VLiKF6 (space group C2)
functional: HSE06
sizes of the largest moments within atomic spheres (V): 0.79 μB

RbMnI3 (space group P-1)
functional: HSE06
sizes of the largest moments within atomic spheres (Mn): 4.47 μB